Simulation summary

initial complex formed between Zn(C2H5)2 and N2H4 in the gas phase before protolytic cleavage to Zn(NH2NH)(C2H5) and C2H6, singlet state by ωB97M-V//ωB97X-D3(BJ) (remark: not checked against measurements) => enthalpy at 298 K relative to the separated reactants -42.9 kJ/mol
vanadium aluminium carbide [P63/mmc], silicon-for-aluminum substitution by RPBE on r2SCAN geometries (remark: not checked against measurements) => solution energy (against bulk Si and bulk Al) 0.02 eV
Ni(CH2CHCH2)Cp adsorbed on Al/Ni-terminated NiAl(110) precovered with 12.8 Al per nm², lateral cell area: 0.94 nm² by rev-vdW-DF2 (remark: this method missed its lab check on clean surfaces) => formation energy (against Ni(CH2CHCH2)Cp(g)) -0.77 eV
pristine copper (111) substrate, Si atom (in C2H6ClSi; bonded to 2 C and Cl, and to 3 Cu of the surface) of reacted SiMe2Cl2 (split into C2H6ClSi (on Cu) and Cl (on Cu)), adsorbed at a surface density of 1.14 × 10¹⁴ per cm² by r2SCAN+rVV10 (remark: other products may be lower) => bond length Si-C 1.88 Å, bond length Si-Cl 2.18 Å, shortest bond length Si-Cu (to the surface) 2.45 Å, longest bond length Si-Cu (to the surface) 2.71 Å, height above the adsorbate-free surface's top heavy atom 2.1 Å
HCO on Co(0001) by rev-vdW-DF2 => net Bader charge on the adsorbate -0.64 e, work function change on adsorption (one adsorbate per 0.85 nm²) -0.20 eV, highest harmonic wavenumber of the adsorbate 2916 cm-1
polar orthorhombic (Pca21) HfO2 with Te on 6.25% of the cation sites, stress-free, single Hf30Te2O64 special quasirandom structure, lowest-barrier path found without constraints for polarization reversal in 32 formula units by LDA (remark: not checked against measurements) => switching barrier 55.2 meV per formula unit
α-quartz SiO2 [P3221], Ge on Si's site next to a vacancy of O, charge +1, spin 1/2, about C1 symmetry, nucleus: O with 1 Si at 1.61 Å and 1 Ge at 1.75 Å, 1.75 Å from the atom with the most spin, the 3rd highest in isotropic coupling's size of 3 such by r2SCAN on HSE06 geometries (remark: this charge is never the stable one; in a test radical the isotropic part was over 25% off the all-electron value) => isotropic ¹⁷O hyperfine coupling a -45.6 MHz, axial ¹⁷O hyperfine coupling b (A∥ = a + 2b) -22.8 MHz
O-terminated TiN(111) (1 ML of O on the sites of the next N layer, with H on one third of the O atoms), surface O atom (bonded to 3 Ti; 0.1 Å below the adsorbate-free surface's top heavy atom) beside reacted atomic H (turned into H2 (with H from the slab, with no bond to the surface)), adsorbed at a surface density of 1.08 × 10¹⁴ per cm² by PBEsol ΔSCF on r2SCAN+rVV10 geometries (remark: its lab check passed, but had no case like this; an idealized termination; other products may be lower) => core-level O 1s binding energy (from the Fermi level, calibrated to one measured line) 530.17 eV
Al(N(CH3)2)Cl2 adsorbed on Al-terminated Al3Ti(110) by optB88-vdW//rev-vdW-DF2 (remark: the same calculation in rev-vdW-DF2 missed its lab check on binding energies) => harmonic free energy of adsorption at 10 Pa (200 °C) -1.06 eV, harmonic free energy of adsorption at 10 Pa (300 °C) -0.77 eV, harmonic free energy of adsorption at 10 Pa (400 °C) -0.49 eV
WN [Pm-3m], Ti on W's site by r²SCAN (remark: not checked against measurements) => solution energy (against bulk Ti and bulk W) -1.51 eV
wurtzite-structured GaN(0001) thin film with boron-terminated TiB2(0001) top and bottom electrodes shorted together, tFE = 8 cation layers, TiB2 (AlB2 type) strained to match the FE, single domain, abrupt metal/FE interfaces by PBEsol with a finer k-mesh on r2SCAN+rVV10 geometries (remark: the same calculation in r2SCAN+rVV10 missed its lab check; the electrode is strained by up to 5.2%; carriers spilled into the film in r2SCAN+rVV10, so barriers and fields reflect a pinned band edge, not the interface; includes any change in the interface's bonding) => change in the electron barrier on polarization switching (pointing away from the electrode minus toward it) -1.38 eV
interstitial Sb atom in OSG (SiCOH) with two methyl groups per three Si atoms, net charge +2, Fermi energy at midgap, cell average over ground-state sites by r²SCAN (remark: not checked against measurements; the glass is a bond-switching model) => solution energy (against bulk Sb) 5.64 eV, solution energy (against a free Sb atom) 3.10 eV
W(C2H5)F2 on W(110) by rev-vdW-DF2 => net Bader charge on the adsorbate -0.69 e, work function change on adsorption (one adsorbate per 1.14 nm²) 0.24 eV, highest harmonic wavenumber of the adsorbate 3007 cm-1
AlPd [P213], nitrogen interstitial defect by r²SCAN => relaxation volume (216-site supercell) 8.9 Å³, distance from the defect atom to the nearest Al atom 1.87 Å, Bader charge of the N defect atom -2.03 e
anatase (TiO2)_8 containing 1 substitutional Si at Ti positions, (001) thin film, -2% in-plane biaxial strain, P-42m, ideal anatase setting with a ≤ b, single domain, clamped cell, 0 K by r2SCAN+rVV10 with PBEsol's Born charges and ε∞ (remark: this method missed its lab check; its symmetry isn't settled) => lowest principal static permittivity 25.6, middle principal static permittivity 31.8, highest principal static permittivity 31.8
isolated system of one neutral hafnium atom and one neutral osmium atom, pair energy minus the sum of the isolated-atom energies, lowest state found by scalar-relativistic LDA (remark: not checked against measurements) => interaction energy (0.45 Å apart) 7224.9 eV, interaction energy (0.5 Å apart) 5074.5 eV, interaction energy (0.6 Å apart) 2563.5 eV, interaction energy (0.7 Å apart) 1376.6 eV, interaction energy (0.8 Å apart) 772.9 eV, interaction energy (0.9 Å apart) 443.8 eV
wurtzite AlN containing 8.33 at.% indium relative to total cations, single-domain (0001) epitaxial film, +3% biaxial strain, alloy modeled by one Al44In4N48 SQS by r²SCAN (remark: the same calculation in r2SCAN+rVV10 missed its lab check) => piezoelectric constant d33,f of a clamped film (along its normal) 6.86 pm/V
isolated system of one neutral iron atom and one neutral tin atom, head-on approach along the lowest potential curve found, at the stated c.m. energy by scalar-relativistic r2SCAN (remark: not checked against measurements) => distance of closest approach (at 1 eV) 1.892 Å, distance of closest approach (at 3 eV) 1.796 Å, distance of closest approach (at 10 eV) 1.605 Å, distance of closest approach (at 30 eV) 1.374 Å, distance of closest approach (at 100 eV) 1.103 Å, distance of closest approach (at 300 eV) 0.851 Å
cleavage of the MoO2(OH)–OH bond in gas-phase MoO2(OH)2 by PBE0-D3(BJ)//ωB97X-D3(BJ) (remark: not checked against measurements) => bond dissociation energy at 0 K 4.54 eV
gaseous YH(vinyl)2, name: hydridodivinylyttrium by PBE0-D3(BJ)//ωB97X-D3(BJ) (remark: not checked against measurements) => vertical ionization energy 8.54 eV, adiabatic ionization energy (the cation is rearranged) 5.22 eV, vertical electron affinity 0.35 eV, adiabatic electron affinity 0.57 eV, anion vertical detachment energy 0.74 eV
isolated system of one neutral potassium atom and one neutral technetium atom, head-on approach along the lowest potential curve found, at the stated c.m. energy by scalar-relativistic ωB97M-V (remark: not checked against measurements) => distance of closest approach (at 1 eV) 2.159 Å, distance of closest approach (at 3 eV) 1.866 Å, distance of closest approach (at 10 eV) 1.587 Å, distance of closest approach (at 30 eV) 1.332 Å, distance of closest approach (at 100 eV) 1.039 Å, distance of closest approach (at 300 eV) 0.806 Å
gallium-doped TiO2 anatase with interstitial hydrogen (1 Ga in place of Ti and 1 H_int in 16 formula units), space group P1, lowest-energy configuration sampled, fully relaxed at zero pressure, a ≤ b in the parent anatase frame, single domain, strain held fixed, 0 K by PBEsol (remark: the same calculation in r2SCAN+rVV10 missed its lab check) => mean static permittivity 48.5, static permittivity along a 58.7, static permittivity along b 59.4, static permittivity along c 27.4
β-trisilicon tetranitride, nitrogen–silicon divacancy (V_N–V_Si), energetically preferred configuration in each charge state by HSE06 (remark: the supercell may bias an open shell's anisotropy; not checked against measurements) => change in formation energy at a hydrostatic volume change of -1.5% (charge 0) 127 meV, change in formation energy at a hydrostatic volume change of +1.5% (charge 0) -163 meV, change in formation energy at -2% biaxial strain in the (001) plane (charge 0) 149 meV, change in formation energy at +2% biaxial strain in the (001) plane (charge 0) -536 meV, change in formation energy at -1% strain under uniaxial stress along [100] in the most favourable orientation (charge 0) -17 meV, change in formation energy at +1% strain under uniaxial stress along [100] in the most favourable orientation (charge 0) -134 meV
a regular Si-O bond near the interface of amorphous SiO2 on amorphous InGaZnO4 (model 2), 0.8 Å into the amorphous SiO2 from interface 2, total charge 0, reaction: Si-O + H2 → Si-H + H-O by HISS (remark: one path at one site in one model; an end point may not be fully relaxed; more than one step, with one saddle converged; the path dips below its start; not checked against measurements) => forward barrier 1.86 eV
SiCl2(CH3)2* → SiCl2CH3* + CH3* on Ru(0001) by r2SCAN+rVV10//rev-vdW-DF2 (remark: not checked against measurements) => reaction energy (each species adsorbed separately) -1.53 eV
gaseous HfCp(OH)3, name: (cyclopentadienyl)trihydroxohafnium by ωB97M-V without VV10//ωB97X-D3(BJ) => dipole moment 2.32 D
pair of bare Mo(110) and, as its reference, amorphous SiO2 with 4.1 OH/nm², initial uptake of bis(tert-butylimido)bis(dimethylamido)molybdenum after the inhibitor aniline (100 Pa; a layer with a one-molecule gap in each cell wherever it stays), partial pressure of the precursor: 10 Pa by transition-state theory on rev-vdW-DF2//r2SCAN+rVV10 (no better than guessing on published processes) (remark: this method missed its lab check on sticking probabilities; first steps on ideal surfaces, not a film's selectivity; one patch of a glass that a learned potential made; the limits are for a further step that takes 1 s or no time; the slab has a lower form; this approach missed its lab check on selectivity; uptake on Mo(110) is rough; uptake on SiO2 may be too high) => lower limit of log10 of the uptake rate on Mo(110) over that on SiO2 (150 °C) -5.0, lower limit of log10 of the uptake rate on Mo(110) over that on SiO2 (250 °C) -8.6, lower limit of log10 of the uptake rate on Mo(110) over that on SiO2 (350 °C) -10.9, upper limit of log10 of the uptake rate on Mo(110) over that on SiO2 (150 °C) -2.3, upper limit of log10 of the uptake rate on Mo(110) over that on SiO2 (250 °C) -3.8, upper limit of log10 of the uptake rate on Mo(110) over that on SiO2 (350 °C) -4.8
wurtzite AlN containing 33.3 at.% indium relative to total cations, σ = 0, Al32In16N48 SQS (one configuration), homogeneous P reversal, wurtzite → h-BN-like → inverted wurtzite by r2SCAN+rVV10 => volume per cation site (at the transition state) 22.82 Å³, c/a ratio (at the transition state) 1.312, computed band gap (at the transition state) 1.94 eV
amorphous In-Ga-Zn oxide (In:Ga:Zn = 10:1:1), O atom (bonded to 4 In at 2.10 to 2.20 Å), defect-free, quenched sample 1 by LAK on r2SCAN geometries (remark: such values missed their lab check; a learned potential made the glass) => quadrupole coupling C_Q of ¹⁷O 2.44 MHz
α-Al2O3 [R-3c], C on O's site next to N on O's site, charge +2, spin 1/2, about C1 symmetry, nucleus: C with 1 N at 1.41 Å, 1 O at 1.49 Å and 3 Al at 2.14 to 2.26 Å, part of the defect and with the most spin by r2SCAN on HSE06 geometries (remark: in a test radical the isotropic part was over 25% off the all-electron value) => isotropic ¹³C hyperfine coupling a 136 MHz, axial ¹³C hyperfine coupling b (A∥ = a + 2b) 63.7 MHz
OH-terminated a-MoO3 (4.1 OH/nm²) as a model for molybdenum native oxide, acetic acid adsorbed, slab cell with a surface area of 1.46 nm² by ωB97M-V//r2SCAN+rVV10 (remark: not checked against measurements; one patch of a glass that a learned potential made) => molecular adsorption energy (negative if bound) -1.00 eV
non-crystalline In-Ga oxide of metal composition In:Ga = 1:1, Ga atom (bonded to 4 O; 3.32 Å from the defect) at an O vacancy holding two H (charge 0; as two H on metals; the missing O was bonded to 1 In and 2 Ga; nearest metals Ga at 1.9 Å, Ga at 2.0 Å, In at 2.2 Å, In at 3.5 Å and Ga at 3.7 Å) by r²SCAN (remark: such values missed their lab check; a learned potential made the glass) => quadrupole coupling C_Q of ⁷¹Ga 24.3 MHz, field-gradient asymmetry η 0.62